Ga5AlN4P2 [P3m1] / DFT-PBEsol / average DOS within approximately ±0.4 eV of the Fermi level: 0.066 states/eV per atom
Fe2CoNi [P4/mmm], -2.25% isotropic strain within the (001) plane / DFT (LDA) / average DOS within approximately ±0.2 eV of the Fermi level: 1.335 states/eV per atom / Fermi velocity averaged over the Fermi surface: 2.177 10⁵ m/s / near-EF spin polarization: -75.70 % / largest local magnetic moment (spin contribution): 2.669 Bohr magnetons
HgGeO3 [R32], -3% biaxial strain in the (0001) plane / WC / E(ε) − E(0): 25.77 meV atom⁻¹ / mean in-plane normal stress in the tension-positive convention: -11.67 GPa
Rb2LiRhBr6 [P-3m1], in the unit cell of Rb2LiRhCl6 / DFT-PBE / theoretical energy gap: 1.20 eV
ordered AlP0.5As0.5 [P-4m2], in the unit cell of Ga2PAs / DFT (LDA) / theoretical smallest valence-to-conduction band gap at the same k-point: 1.278 eV
LiC [Immm], +1% isotropic strain within the (010) plane / DFT-PBE / hole effective mass (harmonic mean over directions): 1.844 m_0 / E(ε) − E(0): 0.610 meV atom⁻¹ / mean in-plane normal stress in the tension-positive convention: 0.896 GPa
K2LiOs2O6 [R-3] / SevenNet-l3i5 (machine-learned potential) / formation energy: -1.26 eV atom⁻¹
Ca2BiTaO6 [P2_1/c] / DFT-PBEsol / shortest Bi–neighbor distance in the first coordination shell: 2.237 angstrom / largest Bi–ligand distance in the first coordination shell: 2.250 angstrom
CaCdC2O6 [R-3] / PBEsol+U / theoretical smallest valence-to-conduction band gap at the same k-point: 4.405 eV
ordered CdSe0.5Te0.5 [P-4m2] / PBE+D3(BJ) (remark: doubtful: it includes the strain energy of another functional's geometry) / formation energy: -0.44 eV atom⁻¹
AgBiCl4, sheet, +2% uniaxial strain along a shortest lattice vector / DFT-PBE (remark: doubtful) / me*: 0.65 m_0
LiCuBr2 [P-4m2], +0.75% isotropic strain within the (001) plane / GW (G0W0@PBE) / theoretical energy gap: 3.11 eV
bcc sodium / DFT-r2SCAN / K0: 8 GPa; vs lab value: bulk modulus 6.8 GPa (300 K)
CaPb2 [P63/mmc], -3% biaxial strain in the (0001) plane / revPBE / average DOS within approximately ±0.2 eV of the Fermi level: 0.400 states/eV per atom / E(ε) − E(0): 12.66 meV atom⁻¹ / mean in-plane normal stress in the tension-positive convention: -1.070 GPa
Bi5As3 [R3m] / PET-OMAD-S (machine-learned potential) (remark: without LO-TO splitting) / top zone-centre optical mode: 147 cm^-1
chalcopyrite cadmium germanium arsenide [I-42d], +1.5% isotropic strain within the (001) plane / DFT-r2SCAN / lattice strain Δd/d0 of the (001) planes: -1.788 %